Calculated properties

monoclinic Ti<sub>6</sub>NiPd<sub>5</sub> (C2/m, No. 12) by r²SCAN → principal EFG component V<sub>zz</sub> at the Ni site -1.41 ×10²¹ V/m², nickel electric field gradient (EFG) asymmetry parameter 0.13, magnitude of e²qQ/h at the Ni site 5.50 MHz, maximum nickel nuclear quadrupole resonance (NQR) frequency 2.76 MHz
ZnNbF6 (P312) by r²SCAN → principal EFG component V<sub>zz</sub> at the Zn site 2.55 ×10²¹ V/m², zinc electric field gradient (EFG) asymmetry parameter 0.66, magnitude of e²qQ/h at the Zn site 7.53 MHz, maximum zinc nuclear quadrupole resonance (NQR) frequency 2.11 MHz, principal EFG component V<sub>zz</sub> at the Nb site 12.2 ×10²¹ V/m², niobium electric field gradient (EFG) asymmetry parameter 0.07
L12 Cu<sub>3</sub>Al (Pm-3m, No. 221) by r²SCAN → principal EFG component V<sub>zz</sub> at the Cu site -2.47 ×10²¹ V/m², copper electric field gradient (EFG) asymmetry parameter 0.00, magnitude of e²qQ/h at the Cu site 13.2 MHz, maximum copper nuclear quadrupole resonance (NQR) frequency 6.58 MHz, principal EFG component V<sub>zz</sub> at the Al site 0.00 ×10²¹ V/m²
triclinic C<sub>17</sub>H<sub>13</sub>F<sub>3</sub>N<sub>2</sub>O<sub>3</sub>S (P-1, No. 2) by r2SCAN+rVV10 → principal EFG component V<sub>zz</sub> at the S site 2.87 ×10²¹ V/m², sulfur electric field gradient (EFG) asymmetry parameter 0.23, magnitude of e²qQ/h at the S site 4.81 MHz, maximum sulfur nuclear quadrupole resonance (NQR) frequency 2.43 MHz